Simulation summary

Task: estimate the r²SCAN+rVV10 result for Ba2MgIr4Ge4 (Cmcm).
Answer: mass density 9.91 g/cc, energy above the convex hull of competing phases -14 meV per atom, cohesive energy 5.48 eV/atom and electronic DOS g(EF) 0.40 per eV per atom

Task: estimate the DFT (r2SCAN) result for Nb4AlC3 (P63/mmc).
Answer: mass density 6.95 g/cc, energy above the convex hull of competing phases 12 meV per atom, cohesive energy 7.17 eV/atom and electronic DOS g(EF) 0.28 per eV per atom
Measurements on Nb4AlC3 (P63/mmc) find a density of 7.09 g/cm³ (413 MAX phase, theoretical density from lattice parameters).